Simulation summary

wurtzite aluminium nitride (space group P63mc), ruthenium dopant on an aluminum site, charge 0, spin 1/2, about C1 symmetry, nucleus: Al with 4 N at 1.84 to 1.89 Å, 3.21 Å from the atom with the most spin / HSE06 hybrid DFT (remark: the isotropic part lacks core polarization) / smallest-magnitude principal value of the ²⁷Al hyperfine tensor: 15.2 MHz / principal ²⁷Al hyperfine coupling of second-largest magnitude: 15.8 MHz / principal ²⁷Al hyperfine coupling of largest magnitude: 20.0 MHz
α-aluminum(III) oxide (space group R-3c), iridium dopant on an aluminum site, charge -3, spin 1/2, about C1 symmetry, nucleus: Al with 6 O at 1.84 to 1.97 Å, 4.44 Å from the atom with the most spin / HSE06 hybrid DFT (remark: this charge is never the stable one; the isotropic part lacks core polarization) / smallest-magnitude principal value of the ²⁷Al hyperfine tensor: 21.2 MHz / principal ²⁷Al hyperfine coupling of second-largest magnitude: 21.3 MHz / principal ²⁷Al hyperfine coupling of largest magnitude: 25.7 MHz